Calculated properties

| Formula | Space group | System | Functional | Calculated energy band gap [eV] | experiment |
|---|---|---|---|---|---|
| Ag3 Al1 La1 | Cm | - | LDA | 0.00 | - |
| Mg2 S1 Se4 Zn3 | R3m | - | HSE06 | 2.64 | - |
| Cu1 In2 | I4/mcm | in the unit cell of AuIn2 | sX-LDA | 0.00 | - |
| rutile germanium(IV) oxide | - | uniaxially strained by -0.8% along [001] | HSE06 | 3.79 | unstrained GeO2 (rutile, P42/mnm): band gap = 4.68 eV |